r2SCAN + harmonic transition-state theory gives O interstitial migration in NZr (Fm-3m) (in 1 bar H2O + 1 bar H2, dilute limit assumed, compound phases excluded) (remark: not checked against measurements) a log10 of the permeability in atoms/(m s) (100 °C) of -31.4, a log10 of the permeability in atoms/(m s) (400 °C) of -8.2 and a log10 of the permeability in atoms/(m s) (800 °C) of 2.7. r2SCAN + harmonic transition-state theory predicts that Ar interstitial migration in CW (P-6m2) (at rest Ar takes a site of C and pushes that atom out, in the fastest direction, nearly isotropic, under 1 bar of Ar, as if the solution stayed dilute and no compound formed) (remark: not checked against measurements; the small cell strains the interstitial, raising its energy; the small cell strains the saddle, raising its energy) has a log10 of the permeability in atoms/(m s) (100 °C) of -249.3, a log10 of the permeability in atoms/(m s) (400 °C) of -131.3 and a log10 of the permeability in atoms/(m s) (800 °C) of -76.6.